Simulation summary

copper silver indium sulfide (CuAg3In4S8) [Pm] by SevenNet-0+D3(BJ) (machine-learned potential) -> highest Gamma-point phonon wavenumber of the calculated cell 328.7 cm⁻¹, mixing enthalpy with respect to Ama2 AgInS2 and Ama2 CuInS2 5.900 meV/atom
HgZnSSe [P3m1], (11-20) surface, 4.0 Å film by DFT-PBEsol -> surface energy γ 0.16 J m⁻²
cobalt nickel silicide (CoNiSi4) [P4/mmm], neutral Si_Ni, 24 atoms per supercell by DFT-PBEsol -> DOS within ~0.4 eV of EF 0.246 states/eV per atom
LaBr2Cl [Pm], Ca_La (next to 7 Br and 2 Cl), doped with 25% calcium by DFT (r2SCAN) -> a-axis length 7.850 Å, length of lattice vector b 4.349 Å, c-axis length 8.146 Å, mean distance between the dopant and its 9 nearest neighbours 3.082 Å, ΔV_atom/V_atom 0.554 %
intermetallic TaNiAl2 [I-4m2] by EAM (force field) (remark: doubtful: it relaxed to a cell whose proportions differ from the given one's by over 8%) -> softest optical mode frequency at q = 0 (negative if unstable) 126.6 cm⁻¹
gallium carbide (Ga4C3) [R-3m] by DFT-PBEsol -> bulk modulus K 147 GPa
intermetallic AuInSn [P3m1], (11-20) face, 5.6 Å thick film by DFT-PBE -> calculated VBM–CBM gap 0.00 eV
ordered Ge0.5Sn0.5O2 [Cmmm], (010) face, 9.8 Å thick film by DFT-PBEsol -> average nearest-neighbor distance 1.934 Å, extent of the slab's atomic coordinates along the surface normal 9.020 Å, shortest interatomic distance 1.846 Å